We ran PW6B95-D3(BJ)//ωB97X-D3(BJ) on the gas-phase protolysis RuCp2 + PH3 → Ru(PH2)Cp + CpH (remark: the same calculation in ωB97M-V missed its lab check on transition metals' reaction enthalpies) and found that its reaction enthalpy at 298 K is 252.1 kJ/mol.